{"compound": "Pb3Zn2S5", "space_group": "C2/m", "system": "neutral interstitial H (H_{i}), vs. pure elements, 30 atoms/cell", "method": "PBEsol", "energy of formation [eV]": 0.71}
{"compound": "Sc6IrTeSe", "space_group": "P-62c", "method": "r2SCAN", "average DOS within approximately ±0.4 eV of the Fermi level [states/eV per atom]": 0.952, "mixing enthalpy with respect to P-62m Sc6IrTe2 and P-62m Sc6IrSe2 [meV per atom]": 10.09}
{"compound": "Fe2Ru3Co4Ni", "space_group": "Pm", "method": "MACE-MPA-0 (machine-learned potential)", "Voigt–Reuss–Hill shear modulus [GPa]": 76.38, "VRH-averaged elastic modulus E [GPa]": 204.6, "frequency of the highest optical mode at Γ in the computed cell [cm^-1]": 265.8, "ν (Hill average)": 0.340, "polycrystalline longitudinal elastic wave velocity v_l [km s⁻¹]": 5.681, "speed of sound (shear waves, polycrystal) [km s⁻¹]": 2.800}
{"compound": "HfZrAsP(11-20)", "space_group": "R3m", "system": "thickness t = 5.5 Å", "method": "r2SCAN", "surface energy [J/m^2]": 1.80}
{"compound": "Ti5Al2CN2", "space_group": "R-3m", "system": "neutral vacancy on the C sublattice (V_{C}), 40-atom supercell", "method": "HISS", "average DOS within approximately ±0.4 eV of the Fermi level [states/eV per atom]": 0.364}
{"compound": "ZrRuAl(100)", "space_group": "Cmcm", "system": "thickness t = 8.2 Å", "method": "HSE06", "remark": "doubtful: it includes the strain energy of another functional's geometry", "surface energy [J/m^2]": 2.10}
{"compound": "RbAuSeS2(010)", "space_group": "C2/c", "system": "thickness t = 12.4 Å", "method": "PBEsol", "CBM depth below vacuum [eV]": 2.82}
{"compound": "IrRhCo2", "space_group": "I-4m2", "method": "PBEsol", "stiffness matrix element C12 [GPa]": 206.1, "stiffness matrix element C13 [GPa]": 195.5, "stiffness matrix element C33 [GPa]": 470.9, "stiffness matrix element C44 [GPa]": 203.5, "largest single-site spin moment (m_max) [μ_B]": 1.105, "ν (Hill average)": 0.253}
{"compound": "BeV2O6", "space_group": "C2", "system": "neutral vacancy on the O sublattice (v_{O}) (site 1 of 3), vs. pure elements, 36 atoms/cell", "method": "r2SCAN+D3(BJ)-ATM", "remark": "doubtful: it includes the strain energy of another functional's geometry", "energy of formation [eV]": 3.47}
{"compound": "LuZn2", "space_group": "Imma", "method": "r2SCAN", "lattice parameter a [Å]": 4.359, "b-axis lattice constant [Å]": 6.828, "c-axis length [Å]": 7.460, "D_calc [g/cm^3]": 9.147, "mean nearest-neighbour (NN) spacing [Å]": 2.671, "minimum interatomic distance [Å]": 2.515}
{"compound": "Zr4N(110)", "space_group": "Cmce", "system": "thickness t = 5.6 Å", "method": "LDA", "average DOS within approximately ±0.2 eV of the Fermi level [states/eV per atom]": 1.085}
{"compound": "CdZn3Se2Te2(11-20)", "space_group": "R3m", "system": "thickness t = 10.5 Å", "method": "PBEsol", "surface energy [J/m^2]": 0.32}